V2O3F (Cmcm) was studied in r2SCAN+U, where its volume equals 11 Å³ per atom.